## bismuth chloride (BiCl3) (space group P6_3/m)
r²SCAN results
maximum eigenvalue of the hole effective-mass tensor: 3.13 mₑ
energy separation between the highest and second-highest valence bands at the VBM k-point: 0.00 eV
smallest splitting between the lowest and next conduction bands near the conduction band minimum: 0.34 eV
minimum energy spacing between the highest and second-highest valence bands near the band edge: 0.00 eV
electron DOS effective mass m*_de (limited, r2SCAN): 1.69 mₑ

## TlAg (space group Pm-3m)
r²SCAN results
formation energy: 0.16 eV per atom

## Ni2LiSi (space group Fm-3m)
phonons alone in PBEsol, at 300 K results
electron mean free path λ (300 K): 13.9 nm

## CaScO2 (space group I41/amd)
r²SCAN results
imaginary part of the interband dielectric function averaged over 800–2500 nm: 3.6
mean absorption cross section per unit volume of a small sphere in water at wavelengths from 700 to 1350 nm: 7.8 μm² per μm³
mean absorption cross section per unit volume of a small sphere in water at wavelengths from 400 to 700 nm: 59.1 μm² per μm³

## Sr3GeS4 (space group Cm)
r2SCAN+rVV10 results
V/N: 26.3 Å³/atom

## Sn2CaF6 (space group Cmc2_1)
a switching path (energies and Berry phases in r2SCAN+rVV10) results
intrinsic ferroelectric switching field E_sw: 44.3 MV/cm

## ordered Sn0.5Si0.5F3 (space group P1)
PBEsol results
density: 3.95 g/cc

## SnKGeH (space group P3m1)
r²SCAN results
total magnetic moment per atom: 0.00 μB per atom

## AuSiAs (space group Pca21)
r²SCAN results
formation energy: -0.01 eV per atom

## Bi3AgK (space group I4mm)
r²SCAN results
V/N: 33.6 Å³/atom

## NdLi5B16O28 (space group P1)
r2SCAN, Reuss's bound at 300 K results
B_R (300 K, r2SCAN): 48.3 GPa

## Zn2NiZr (space group F-43m)
r²SCAN results
r2SCAN resistivity of a square wire of width 8 nm at 300 K: 69.3 micro-ohm cm

## BiRhS (space group P213)
r2SCAN+D4, averaged at 300 K results
average hole effective mass: 0.429 mₑ

## Ba3Ge2C6H3 (space group R3m)
r²SCAN results
density: 4.60 g/cc
E_hull (compound itself excluded from the hull): 9 meV/atom
atomisation energy per atom: 5.12 eV per atom
Fermi-level density of states: 0.15 per eV per atom

## PdY3C (space group Cmcm), compare: mixture
LDA results
volume V calculated within the local density approximation (LDA): 20.43 Å³/atom
E_f (LDA): -0.511 eV per atom

## Hg8Sb3O4F15 (space group P-1), gap: G0W0, wavelength: 589, thickness: 500
r²SCAN results
calculated Kane energy at the minimum direct band gap: 0.41 eV